Calculated properties

With PBEsol, we obtain for Pb2ZrTiO6 (space group Amm2) a hole effective mass (harmonic mean over directions) of 0.519 mₑ.
With PBE+D3(BJ), we obtain for PbZnSSe (space group P3m1, No. 156) (under uniaxial strain of +0.75% in the [1-100] direction) (remark: doubtful: the gap is so narrow that the bands may be inverted) a hole effective mass (harmonic mean over directions) of 0.304 mₑ.
With vdW-DF-cx, we obtain for Zn4SSe2Te (space group Pmm2, No. 25) a hole effective mass (harmonic mean over directions) of 0.266 mₑ.
Calculations on Cu2BiSbO4 (space group P2_1/m, No. 11) with PBE+D3(BJ) (remark: doubtful) yield a hole effective mass (harmonic mean over directions) of 3.374 mₑ.
Calculations on YScSi2O7 (space group C2, No. 5) with r2SCAN (remark: doubtful) yield a hole effective mass (harmonic mean over directions) of 2.322 mₑ.
Calculations on Mg2TiSiO6 (space group R3, No. 146) (ε_biax = +1.6% in the (10-10) plane, all other strains zero) with mBJ (remark: doubtful) yield a hole effective mass (harmonic mean over directions) of 1.991 mₑ.
Calculations on ordered Ge0.2Si0.8C (space group I-4, No. 82) with MS2 yield a hole effective mass (harmonic mean over directions) of 0.476 mₑ.
Calculations on H2Sb2TiO6 (space group P-3m1, No. 164) with PBE yield a hole effective mass (harmonic mean over directions) of 2.091 mₑ.
Calculations on NaLaTi2O6 (sodium lanthanum titanate) (space group Fm-3m, No. 225) with revTPSS (remark: doubtful) yield a hole effective mass (harmonic mean over directions) of 1.295 mₑ.
Calculations on Al4Se3S (space group P3m1) with PBE+D3(BJ) yield a hole effective mass (harmonic mean over directions) of 0.464 mₑ, a G_VRH of 19.07 GPa, a Hill-averaged Young's modulus of 47.57 GPa, a single-crystal elastic constant C11 of 97.50 GPa and a single-crystal elastic constant C12 of 26.30 GPa.
Calculations on SrCaTi2O6 (space group P4mm) (on the lattice of SrPbTi2O6) with PBEsol (remark: doubtful) yield a hole effective mass (harmonic mean over directions) of 1.414 mₑ.
With PBE, we obtain for AlBi2FeO6 (space group R3, No. 146) (remark: doubtful) a hole effective mass (harmonic mean over directions) of 4.685 mₑ.
With RPBE, we obtain for In2GaAlO6 (space group R3, No. 146) (+3% isotropic strain within the (0001) plane) a hole effective mass (harmonic mean over directions) of 1.870 mₑ, a strain energy E_s of 21.48 meV/atom and an avg. in-plane stress (+ = tension) of 9.839 GPa.
Calculations on pyrochlore indium germanate with revPBE yield a hole effective mass (harmonic mean over directions) of 1.875 mₑ.
Calculations on GeBi4Te7 (space group P-3m1, No. 164) (+3% isotropic strain within the (0001) plane) with rev-vdW-DF2 (remark: doubtful: the gap is so narrow that the bands may be inverted) yield a hole effective mass (harmonic mean over directions) of 0.080 mₑ.
Calculations on cubic lead titanate with r2SCAN yield a hole effective mass (harmonic mean over directions) of 0.452 mₑ.
Calculations on CdPO3 (space group R3, No. 146) (under uniaxial strain of +1.2% in the [0001] direction) with PBE (remark: doubtful) yield a hole effective mass (harmonic mean over directions) of 5.715 mₑ.
Calculations on Ti2SnGeO8 (space group Cmm2, No. 35) with LDA yield a hole effective mass (harmonic mean over directions) of 1.622 mₑ.
Calculations on Sr2PbTiO6 (space group P4mm, No. 99) (under uniaxial strain of +0.5% in the [100] direction) with PBE yield a hole effective mass (harmonic mean over directions) of 1.548 mₑ.
Calculations on Zn2SSe (space group P3m1) (-0.8% biaxial strain in the (0001) plane) with PBEsol yield a hole effective mass (harmonic mean over directions) of 0.333 mₑ, a strain energy E_s of 1.353 meV/atom and an avg. in-plane stress (+ = tension) of -1.160 GPa.
Calculations on Sr3SSe2 (space group P-6m2, No. 187) with PBE yield a hole effective mass (harmonic mean over directions) of 0.887 mₑ, a G_VRH of 25.74 GPa, a Hill-averaged Young's modulus of 64.31 GPa, a single-crystal elastic constant C11 of 73.98 GPa and a single-crystal elastic constant C12 of 27.27 GPa.
With r2SCAN, we obtain for Be2Zn3S4Se (space group R3m, No. 160) (under uniaxial strain of +2.4% in the [11-20] direction) a hole effective mass (harmonic mean over directions) of 0.529 mₑ.
Calculations on Cu2ScGaO4 (space group P-3m1, No. 164) with PBEsol (remark: doubtful) yield a hole effective mass (harmonic mean over directions) of 1.251 mₑ and a single-crystal elastic constant C33 of 440.6 GPa.
With PBE, we obtain for Cu2Cd3P10 (space group R3m) (-0.5% uniaxial strain along [1-100]) (remark: doubtful) a hole effective mass (harmonic mean over directions) of 0.469 mₑ.